According to PBEsol, Zn2Ni12CuAg in Cmmm, #65 ((001) biaxial strain, ε_∥ = -2.25%, ε_⊥ = 0) has an average DOS within approximately ±0.4 eV of the Fermi level of 1.301 states/eV per atom, a DOS spin polarization near E_F of -39.38 %, a largest local magnetic moment (spin contribution) of 0.445 Bohr magnetons, an E_strained − E_unstrained of 16.76 meV/atom and a mean in-plane stress (negative in compression) of -11.46 GPa.